Simulation summary

ZnCuYAs2 (P3m1, No. 156)
functional: r2SCAN
incompressibility: 87 GPa

bismuth dioxide (C2/c, No. 15)
functional: r2SCAN
incompressibility: 79 GPa